Q: What does sX-LDA give for LiCaGaF6 (11-20) in P312 (10.2 Å film)?
A: The VBM depth below vacuum is 10.68 eV.

Task: estimate the PBEsol result for the (10-10) surface of Cs3ClBr2 in P-3m1 (4.3 Å film).
Answer: VBM depth below vacuum 5.00 eV

Q: What does HSE06+D3 give for an isolated sheet of RhPoBr in C2/m (2 layers)?
A: The VBM depth below vacuum is 5.48 eV.

Task: estimate the PBEsol result for SnZrBr6 (11-20) in R-3 (17.1 Å film).
Answer: VBM depth below vacuum 6.46 eV